Compound & Symmetry & Case & Functional & 5 nm particle formation energy from slabs optimized with a machine learning potential rather than DFT [eV/atom] \\
\hline
SrMnF6 & R-3m & - & r2SCAN, with faces that a learned potential relaxed and DFT didn't & -3.293 \\
NdBO3 & P21/m & - & r2SCAN, with faces that a learned potential relaxed and DFT didn't & -3.189 \\
KNdTe4 & P4/nbm & face: (0 0 1) & r2SCAN+rVV10, with faces that a learned potential relaxed and DFT didn't & -1.002 \\
Os$_{2}$Y$_{2}$I & P-6m2 & face: (0 0 1) & r2SCAN, with faces that a learned potential relaxed and DFT didn't & -0.421 \\
Lu$_{4}$C$_{2}$PI & P-6m2 & - & r2SCAN+rVV10, with faces that a learned potential relaxed and DFT didn't & -0.867 \\
hexagonal Li$_{2}$O$_{2}$ & - & face: (0 0 1) & r2SCAN, with faces that a learned potential relaxed and DFT didn't & -1.470 \\
SmZnPO & P4/nmm & - & r2SCAN, with faces that a learned potential relaxed and DFT didn't & -1.896 \\
MnLaSi & P4/nmm & - & r2SCAN, with faces that a learned potential relaxed and DFT didn't & -0.406 \\
AlMgF$_{5}$ & C2/c & - & r2SCAN, with faces that a learned potential relaxed and DFT didn't & -3.740 \\
Sn$_{4}$AuNi$_{2}$ & R-3m & - & r2SCAN, with faces that a learned potential relaxed and DFT didn't & -0.002 \\
Gd$_{2}$CBr & R-3m & - & r2SCAN, with faces that a learned potential relaxed and DFT didn't & -0.940 \\
NbO$_{2}$ & I4$_{1}$/a & - & r2SCAN, with faces that a learned potential relaxed and DFT didn't & -2.652 \\
Cu$_{2}$BaO$_{2}$ & I4$_{1}$/amd & face: (0 0 1) & r2SCAN, with faces that a learned potential relaxed and DFT didn't & -1.381 \\
EuBaO$_{2}$ & R-3m & - & r2SCAN, with faces that a learned potential relaxed and DFT didn't & -2.780 \\
GaIrCa$_{2}$C$_{6}$ & P-6m2 & - & r2SCAN, with faces that a learned potential relaxed and DFT didn't & -0.143 \\
ZnSrF$_{4}$ & I4$_{1}$/amd & - & r2SCAN, with faces that a learned potential relaxed and DFT didn't & -3.281 \\
Ni$_{2}$Pr$_{2}$I & P6$_{3}$/mmc & - & r2SCAN, with faces that a learned potential relaxed and DFT didn't & -0.540 \\
ScHfSb & Cmcm & - & r2SCAN+rVV10, with faces that a learned potential relaxed and DFT didn't & -0.548 \\
Eu$_{2}$SF$_{2}$ & P-3m1 & - & r2SCAN, with faces that a learned potential relaxed and DFT didn't & -3.331 \\
Hg2Zr5N4 & P-3m1 & - & r2SCAN, with faces that a learned potential relaxed and DFT didn't & -1.259 \\
PbEuTe2 & P4/mmm & face: (0 0 1) & r2SCAN+rVV10, with faces that a learned potential relaxed and DFT didn't & -1.105 \\
Sn$_{2}$NiLa & Cmcm & - & r2SCAN, with faces that a learned potential relaxed and DFT didn't & -0.487 \\
Cd$_{2}$Ni$_{7}$B$_{7}$ & Imma & - & r2SCAN, with faces that a learned potential relaxed and DFT didn't & -0.073 \\
TiBH & R-3m & - & PBEsol, with faces that a learned potential relaxed and DFT didn't & -0.705 \\